DFT results

Calculations on a single Co adatom on the Ta(110) surface alloy with 25 at.% Sb in the outermost layer with transition-state theory on PBEsol with r2SCAN+rVV10's prefactor (remark: not checked against measurements; the adatom is metastable, as it's lower once it enters or rearranges the surface; the adatom is partly embedded, or the surface buckles under it; functionals disagree on its spin; the added element's arrangement is assumed) yield a site-to-site jump frequency per path along the easiest direction at 25 °C of 0.0010 s⁻¹, a site-to-site jump frequency per path along the easiest direction at 100 °C of 1.5 s⁻¹, a site-to-site jump frequency per path along the easiest direction at 250 °C of 5600 s⁻¹ and a site-to-site jump frequency per path along the easiest direction at 400 °C of 550000 s⁻¹. With LAK on r2SCAN geometries, we obtain for C-doped AlSb (F-43m, 5.4×10²⁰ cm⁻³, 3.12% of Al sites substituted) (periodically repeated neutral impurity, at the pure host's r2SCAN+rVV10 lattice constants, SOC not included) (remark: not checked against measurements) a C contribution to the conduction band minimum of 5.1 % and an Ec(minority spin) − Ec(majority spin) of 0.042 eV. Calculations on ClF3 on bare beta-Si3N4(0001) (coverage 0.67 per nm², reacted: split into Cl (on N) and 3 × F (on Si), 3 Cl-F bonds opened) with r2SCAN+rVV10 (remark: not checked against measurements; the surface is metastable, as it has a lower form) yield a ΔE_ads, reactive, from the gas phase (exothermic < 0) of -12.82 eV. With DD-r2SCAN + one-dimensional multiphonon theory with HSE06 coupling, we obtain for a vacancy of Ti in rutile TiO2 (P42/mnm) (net spin 1 μB at charge -3 and 0 μB at charge -4) (remark: one charge is never the lowest (negative U); depends on the cell's size; the host also self-traps holes; from an extrapolated curve; other routes probably dominate; such values missed their lab check badly, and real capture can be far faster) a direct non-radiative multiphonon capture cross-section for holes at room temperature, defect initially in charge state -4 of 1.5e-16 cm². Calculations on the aqueous cleavage of the Ti-N bond of Ti(OH)3-NH2 (a cluster model of the oxidised surface of a nitride of Ti) by HO2⁻ (keeping its O-O bond) (3 further explicit waters, etchant at 1 mol/L, a path on which the metal first binds the new group) with ωB97M-V/SMD//B3LYP-D4 (remark: this method missed its lab check; the metal has fewer neighbors than in many solids, so may react far more easily than its film; the metal may hold too few waters; ωB97M-V's barriers on metals are below measured ones) yield an in vacuo electronic energy contribution to the free energy of activation at 25 °C of 56.7 kJ mol⁻¹, a continuum solvation component of the Gibbs free energy barrier at 25 °C of -19.2 kJ mol⁻¹, a zero-point correction to the Gibbs free energy barrier at 25 °C of -12.2 kJ mol⁻¹, a ΔH_therm contribution to ΔG‡(25 °C) of -0.4 kJ mol⁻¹ and an entropic component of the activation free energy (−TΔS, 25 °C) of -1.1 kJ mol⁻¹. Calculations on the recoil ejection of HF from the surface of rearranged form of amorphous HfO2 with F, then modified (added HF: 5.0 per nm²) (COM kick to HF along the outward normal, E_recoil = 1.587 eV, 1 F-Hf bond to slab, group's F at depth 2.49 Å from topmost atom, A_cell = 1.19 nm², T = 0 K, one run) with r2SCAN molecular dynamics (remark: may be off, as the trajectory didn't conserve energy well; a learned potential made the glass) yield a kinetic energy of the HF centre-of-mass motion normal to the surface after 136.3 fs of 0.33 eV and a kinetic energy of the HF centre-of-mass motion normal to the surface after 166.3 fs of 0.25 eV. Calculations on Te diffusion in bulk fcc Ag with DFT (PBEsol) (remark: the same calculation in r2SCAN missed its lab check) yield an activation energy of diffusion, Ea, with any defect formation energy included of 1.45 eV. With detailed balance with unit sticking on rev-vdW-DF2, we obtain for cyclo[C(CHCHO)CHCHCHCH]* on Rh(100) (remark: this method missed its lab check on binding energies) a log10 k_des (s⁻¹) at 200 °C of -32.2, a log10 k_des (s⁻¹) at 300 °C of -23.1 and a log10 k_des (s⁻¹) at 400 °C of -16.8. With RPBE//r2SCAN+rVV10, we obtain for the reaction Hf(C2H5)* + F* + C2H6(g) → Hf(C2H5)2* + HF(g) at a top Hf atom (originally bonded to 6 F) on HfF4(-111) (1.78 nm² surface cell) (remark: not checked against measurements) a reaction energy of the ligand's uptake of 2.63 eV. With rev-vdW-DF2, we obtain for the dissociation of adsorbed Mo(OH)Cl4 into adsorbed MoCl4 and OH on the Si-terminated Mo5Si3(110) surface (remark: this method puts whole depositions too far uphill; a bond is so stretched that an adsorbate may be little more than its pieces) an energy change of the surface reaction, each species adsorbed on its own of -0.46 eV. Calculations on the product complex of the gas-phase ligand exchange Ni(acac)2 + AlI3 → Ni(acac)I + Al(acac)I2 (triplet; acac: acetylacetonate) with r2SCAN-D4//ωB97X-D3(BJ) (remark: not checked against measurements; a ground state's spin is unsure) yield an enthalpy minus the summed enthalpies of the isolated reactants, all at 298 K of -202.8 kJ mol⁻¹. With PBE0-D3(BJ)/SMD//B3LYP-D4, we obtain for the aqueous cleavage of the Si-H bond of Si-H on the dimer of a nine-atom cage cut from Si(100) and capped with H (a cluster model of silicon) by acid hydrolysis with H3O⁺ (3 further explicit waters, etchant at 1 mol/L, direct path with no adduct) (remark: this method missed its lab check; the change with temperature is unreliable; probably too high, as the hydronium must stay beside the bond) a log10 k (Eyring, per bond, k in s⁻¹, 80 °C, 1 M etchant) of -12.9 and a log10 k (Eyring, per bond, k in s⁻¹, 160 °C, 1 M etchant) of -9.9. With HSE06 hybrid DFT, we obtain for Sb on the Y site in cubic Y2O3 (charge +1, spin 1/2, on the Y site with 6 O at a mean 2.28 Å, about C3 symmetry, nucleus: Y with 6 O at 2.24 to 2.36 Å, 3.52 Å from the atom with the most spin, mean of 3 alike) (remark: this charge is never the stable one) a net spin within the atom's Voronoi cell of 0.005 electrons, an atomic d spin population ρd (PAW sphere) of 0.004 electrons and a f-projected spin magnetization within the atom's PAW sphere of 0.001 electrons. With r2SCAN+rVV10, we obtain for a shorted capacitor of wurtzite Al0.67Sc0.33N (0001) between Ti-ended TiN(111) electrodes (8 cation planes thick, ordered alloy with zigzag chains of the rarer cation, rock-salt TiN strained to fit the film, abrupt single-domain model, with Al in place of all the outermost cations at its top interface, polarized toward the top interface, planes counted from the interface that the polarization points away from) (remark: not checked against measurements; the electrode is strained by up to 5.6%) a local density of states at the Fermi energy in cation plane 1 of 0.056 per eV per cation, a local density of states at the Fermi energy in cation plane 2 of 0.0068 per eV per cation, a local density of states at the Fermi energy in cation plane 3 of 0.00073 per eV per cation, a local density of states at the Fermi energy in cation plane 4 of 9.7e-05 per eV per cation, a local density of states at the Fermi energy in cation plane 5 of 0.00028 per eV per cation and a local density of states at the Fermi energy in cation plane 6 of 0.00075 per eV per cation. Calculations on the aqueous cleavage of the Si-Si bond of SiH3-SiH3 (a cluster model of silicon) by OH⁻ (2 further explicit waters, etchant at 1 mol/L, associative path) with LC-ωPBE-D3(BJ)/SMD//B3LYP-D4 (remark: this method missed its lab check) yield a ΔG(separated reactants → reactant complex) at 25 °C of 29.5 kJ mol⁻¹, a ΔG of TS1 for Si-O bond formation at 25 °C with respect to the separate reactants of 42.1 kJ mol⁻¹, a ΔG for forming the first intermediate, an adduct, from the separate reactants at 25 °C of 31.1 kJ mol⁻¹, a ΔG(separated reactants → Int2) at 25 °C, with the bond cleaved and a new substituent on the central atom of 31.5 kJ mol⁻¹, a ΔG‡ for H transfer via TS3 measured from the separated reactants at 25 °C of 31.2 kJ mol⁻¹ and a relative Gibbs energy of the post-reaction complex (25 °C, separated reactants as zero) of -72.1 kJ mol⁻¹. With HSE06 on r2SCAN geometries, we obtain for Fe on In's site at the In core of the 90° Shockley partial in InP (F-43m) (Burgers vector 1/6⟨112⟩, line along ⟨110⟩, glide plane (111), core structure: glide set, with the double-period reconstruction, one defect per 16.7 Å of line) (remark: the same calculation in r2SCAN missed its lab check in Si; includes the potential of a charged line, which depends on the cell) a defect–dislocation binding energy at EF = EV + 0.82 eV, positive for attraction of 0.71 eV and a defect–dislocation binding energy at EF = EV + 1.35 eV, positive for attraction of -0.12 eV.